First-principles data

Rhenium impurity atoms dissolved in MoSi2 (moly disilicide) (No. 139) (element-rich limits at μi = μi(pure element) or where a vacancy formation energy reaches zero, other compounds neglected) was studied in r2SCAN meta-GGA (remark: not checked against measurements; may not be converged with the cell's size; this route is in doubt), where its equilibrium activation energy of diffusion as an interstitial, from its most stable site (Mo-rich) equals 8.73 eV and its equilibrium activation energy of diffusion as an interstitial, from its most stable site (Si-rich) equals 10.14 eV.